Computed values

When polar orthorhombic (Pca21) Hf0.5Zr0.5O2 with Si on 6.25% of the cation sites and Ce on 6.25% of the cation sites (stress-free, one quasi-random Hf14Zr14Si2Ce2O64 cell) is calculated with r²SCAN+rVV10 (remark: not checked against measurements), the a-axis lattice parameter is 5.292 Å, the lattice parameter b is 5.061 Å and the cell parameter c is 5.072 Å.

When wurtzite GaN co-doped with Sr (4.17% of cation sites) and Ge (4.17% of cation sites) (stress-free, one quasi-random Ga44Sr2Ge2N48 cell) is calculated with DFT-LDA (remark: not checked against measurements), the a-axis lattice parameter is 3.181 Å and the cell parameter c is 5.179 Å.

When AlN in the flat-layer P6_3/mmc-type hexagonal structure (planarity imposed), with Sr on 12.5% and Ge on 12.5% of cation sites (stress-free, one quasi-random Al36Sr6Ge6N48 cell) is calculated with GGA-PBEsol (remark: not checked against measurements), the a-axis lattice parameter is 3.424 Å and the cell parameter c is 4.338 Å.

We ran GGA-PBEsol on perovskite-structured KTaO3 ((111) film at -2% biaxial strain, space group R-3m, pseudocubic axes a ≤ b ≤ c) (remark: not checked against measurements) and found that its cell length a is 3.957 Å, its b is 3.957 Å, its unit-cell edge length c is 3.957 Å, its V/Z is 61.90 Å3, its average bond angle at the anions bridging octahedra is 180.0 ° and its largest departure of a unit-cell angle from 90° is 1.4 °.